Simulation summary

MoPt2-type WPt2, substitutional Ir on the Pt site, sublattice concentration 1/18 by HSE06 -> substitutional energy 0.10 eV
SrCaCu2As2 (11-20) [P-3m1, trigonal], film thickness 8.3 Å by PBEsol -> E_vac − E_VBM 3.59 eV
Sc4N2Se3 (010) [C2/m, monoclinic], film thickness 5.5 Å by HSEsol -> E_vac − E_CBM 3.26 eV
ZrIrAs (100) [Imm2, orthorhombic], film thickness 4.1 Å by vdW-DF-cx -> E_vac − E_F 4.23 eV
Hf3S2Se2Te2 [C2, monoclinic] by PET-MAD-S 1.6+D3(BJ) (machine-learned potential) -> bulk modulus B 30 GPa
MgRh4Ge6 [I-42m, tetragonal], neutral vacant Ge site (site 2 of 2), 33-atom host supercell, chemical potentials taken from the elemental phases by PBEsol -> formation energy E_f 2.36 eV
RbNbS3 (010) [Cmc21, orthorhombic], film thickness 6.1 Å by r2SCAN -> E_vac − E_CBM 4.43 eV
Al2B4N5As [R3, rhombohedral], neutral native B interstitial, 48-atom host supercell, chemical potentials taken from the elemental phases by HSE06 -> formation energy E_f 2.60 eV
Ag2Sn3Se8 [C2/m, monoclinic] by PBEsol -> calculated bandgap 0.00 eV
ThZn4 (100) [I4/mmm, tetragonal], film thickness 6.3 Å by PBEsol -> E_vac − E_F 4.09 eV
RuPdGa2, slab cut parallel to the (110) plane, around 9 angstroms thick, outermost gallium swapped out for tin by PBEsol -> E_vac − E_F 4.34 eV
Zr2InN [P63/mmc], Sc substituting for Zr, 1 in 16 by MS-PBEl -> electronic density of states near the Fermi level (within about 0.4 eV) 0.383 states/eV per atom
MgCd2O3 (010) [Cc, monoclinic], film thickness 5.2 Å by GW (G₀W₀@r²SCAN) -> calculated E_g^dir 3.467 eV
LaCuGa (10-10) [P-62m, hexagonal], film thickness 12.2 Å by r²SCAN+SOC (remark: doubtful: it includes the strain energy of another functional's geometry) -> surface energy γ 1.09 J/m^2
beta-FeB (001) [Pnma, orthorhombic], film thickness 7.9 Å by PBEsol -> magnetic moment 0.81 μB per atom
Sc2N [I41/amd], (001) surface, 4.7 Å film by SCAN+rVV10 -> E_vac − E_F 2.83 eV
KN3 (11-20) [R-3m, rhombohedral], film thickness 10.3 Å by PBEsol -> E_vac − E_VBM 4.81 eV
BaPdAg2In4 [R-3m], (10-10) surface, 5.4 Å film by optPBE-vdW -> E_vac − E_F 3.73 eV
Hf3Zn2In, slab cut parallel to the (101) plane, ~12 Å slab cut parallel to {301} of the tetragonal parent structure, with Cu occupying the outermost Zn sites by HSE06 -> calculated bandgap 0.00 eV
YScCTe [P63mc, hexagonal] by PBEsol (remark: without LO-TO splitting) -> highest Γ-point phonon frequency 465 cm⁻¹
AgCrTeF2 [P2/m, monoclinic], substitutional S on the F site, sublattice concentration 1/12 by PBEsol -> substitutional energy 3.04 eV
Y3Fe2Co6Ni [C2/m, monoclinic], neutral vacant Fe site, calculated in a cell of 36 atoms by r2SCAN -> average outward displacement of the defect's nearest neighbors -0.087 Å, largest displacement magnitude among host-lattice atoms 0.217 Å
Pb5S3Te2 [R-3m], (010) surface, 8.7 Å film by SOGGA -> E_vac − E_VBM 4.57 eV
Li9BiSb2 (001) [Immm, orthorhombic], film thickness 6.9 Å by PBEsol -> surface energy γ 0.64 J/m^2
CdI2-type SnSe2, substitutional Te on the Se site, sublattice concentration 1/18 by r²SCAN+D3(BJ) -> cell parameter a 3.842 Å, c-axis lattice parameter 6.265 Å, avg. dopant–NN distance (3 neighbors) 2.886 Å, change in cell volume per atom 1.608 %
V2Se3 (001) [P-1, triclinic], film thickness 7.8 Å by PBEsol+DMFT (remark: not the ground state) -> maximum PM-phase persistent d-shell moment 2.327 μB, largest instantaneous d-shell magnetic moment 2.672 μB
Mn3Co7 [P4/mmm], (101) surface, 7.2 Å film by PBEsol (remark: not the ground state; doubtful) -> magnetic moment 1.18 μB per atom
Ti4SnBiN2 (11-20) [P-6m2, hexagonal], film thickness 6.4 Å by AM05 (remark: doubtful: it includes the strain energy of another functional's geometry) -> surface energy γ 1.57 J/m^2
Mo2V2S3Se5 [Pm, monoclinic], substitutional Nb on the Mo site (next to 4 S and 2 Se), sublattice concentration 1/4 by r2SCAN -> spin polarisation in the vicinity of the Fermi level -20.25 %, maximum local spin moment 0.910 μB
Chevrel-phase Mo6SnSe8, neutral vacant Se site (3-fold site), calculated in a cell of 30 atoms by GFN1-xTB (tight binding) -> electronic density of states near the Fermi level (within about 0.4 eV) 0.943 states/eV per atom
Pd5Ag (010) [Cmmm, orthorhombic], film thickness 5.9 Å by EAM (force field) -> surface energy γ 1.71 J/m^2
Mg2RhSi [P63/mmc, hexagonal], neutral vacant Si site, 32-atom host supercell, chemical potentials taken from the elemental phases by r²SCAN-L (remark: doubtful: it includes the strain energy of another functional's geometry) -> formation energy E_f 2.33 eV